- Ru9Rh in P-6m2: SevenNet-0 (machine-learned potential) volume 14 Å³/atom
- orthorhombic LiScMn2O4 in Pmmm: rigid-ion Morse (force field) (remark: doubtful: it relaxed to a cell whose proportions differ from the given one's by over 8%) volume 12 Å³/atom
- hexagonal Si3P4 in P63/m, at a pressure of 2 GPa: RPBE volume 22 Å³/atom
- orthorhombic AlB2N3 in Cmcm, at a pressure of 8 GPa: rev-vdW-DF2 volume 9 Å³/atom
- hexagonal Ni2SnBi in P-6m2, at a pressure of 16 GPa: r2SCAN meta-GGA volume 16 Å³/atom
- CoNi3Si8 in Cmmm, -0.5% biaxial strain in the (001) plane: DFT (PBEsol) volume 13 Å³/atom
- Cd3Zn2O5 in R-3m: DFT (PBE) volume 12 Å³/atom
- hexagonal Nd3CoGaSe7 in P63: DFT (PBE) volume 25 Å³/atom